Calculated properties

formula	space group	functional	E_form [eV/atom]
Hf₁₂C₈Sb₈Te	R3̄m	DFT (r2SCAN)	-0.72
TaHf₃Mg₅La₇O₂₄	P1	revTPSS	-3.29
SnPa₂O₆	P1̄	DFT (r2SCAN)	-3.25
Ta₈CaC₈	Cmmm	DFT (r2SCAN)	-0.51
MoBiCaNaO₆	Pna2₁	DFT (r2SCAN)	-2.24
Co₇Li₁₆Cs₁₆BO₃₂	P1	r2SCAN+U	-1.65
Cd₂HgV₄Ti	P4/nmm	DFT (r2SCAN)	0.01
Ir₆ThY₆	I4mm	DFT (r2SCAN)	-0.80